According to HSE, an Ag interstitial defect in 3C-silicon carbide (space group F-43m) (remark: a lower state may be missing; a charge may not be stable; a further charge may be stable; this method missed its lab check) has a most positive stable charge of 1 e. According to rev-vdW-DF2, adsorbed SiH2OC(CH3)(CHC(CH3)(O)) on Ir(211) (remark: a pose with a barely broken bond is lower; some starts fell apart, so it may be short-lived) has a longest Si–H bond in the adsorbed species of 1.51 Å.